Crystal	Space group	Case	Method	Result
tetragonal ordered Hf0.5Zr0.5Ge	P4/mmm	-	PBE	lowest optical phonon at the zone centre (negative if imaginary) 81.51 cm⁻¹
trigonal ordered Ta0.375Nb0.625N	P3m1	+3% biaxial strain in the (0001) plane	r2SCAN	lattice constant a 3.036 Å; lattice constant c 22.84 Å; density 10.19 g/cm³; mean distance to the nearest neighbour 2.257 Å; shortest distance from Nb to its first shell of neighbours 2.258 Å; longest distance from Nb to its first shell of neighbours 2.271 Å
monoclinic WGeO4	P2/c	-	PBE	energy relative to the Pnna structure 51.49 meV/atom
tetragonal Hf5CrN6	P4/mmm	-	MACE-MPA-0 (machine-learned potential)	volume 11.3 Å³ per atom